First-principles data

Q: What does rVV10 give for monoclinic IrRh$_{2}$P$_{3}$I$_{5}$Cl [Cm]?
A: The ΔH$_{f}$ is -0.53 eV/atom.

Task: estimate the DFT-r2SCAN result for monoclinic Li$_{2}$SiTe$_{3}$ [Cc].
Answer: ΔH$_{f}$ -0.64 eV/atom

Q: What does r2SCAN+D3(BJ) give for CdBeGeS3O [P1] (remark: doubtful: it includes the strain energy of another functional's geometry)?
A: The ΔH$_{f}$ is -1.07 eV/atom.

Task: estimate the DFT-HSE06 result for tetragonal LaZnSn$_{2}$ [P4/nmm].
Answer: ΔH$_{f}$ -0.57 eV/atom